IrCo₂ in C2/m by PET-OMat-S (machine-learned potential) -> E_f 0.02 eV per atom
La₂YP₂ in P4/mbm by vdW-DF-cx (remark: doubtful: it includes the strain energy of another functional's geometry) -> E_f -1.31 eV per atom
Ba3LaO4 in C2/m by r²SCAN+D3(BJ)-ATM -> E_f -2.91 eV per atom
Pd₆Zn₂B in Fm-3m by BEEF-vdW (remark: doubtful: it includes the strain energy of another functional's geometry) -> E_f -0.37 eV per atom
Y₂NiN₂ in I4/mmm by DFT-PBEsol -> E_f -1.43 eV per atom
Zr₃TiCo₄Ge₄ in Cm by r²SCAN+rVV10 -> E_f -0.59 eV per atom
Ca₂MnO₄ in Pbam by DFT-HSE06 -> E_f -2.47 eV per atom
Y₂ZrZn₃ in P-3m1 by DFT (LDA) (remark: doubtful: it includes the strain energy of another functional's geometry) -> E_f -0.28 eV per atom
ZrNbCGe in P-3m1 by DFT-PBEsol -> E_f -0.77 eV per atom
La₄Pd₄Zn₃Sn in Pm by SOGGA (remark: doubtful: it includes the strain energy of another functional's geometry) -> E_f -0.70 eV per atom
Au9CuAg2 in Cmmm by DFT-PBEsol -> E_f -0.02 eV per atom
Au₂Cu₃ in Immm by DFT-HSE06 (remark: doubtful: it includes the strain energy of another functional's geometry) -> E_f -0.02 eV per atom